Task: estimate the DFT (PBE) result for a neutral Co vacancy in FeCoSi4 (R-3m) (24-atom cell, from the pure elements).
Answer: formation energy 2.07 eV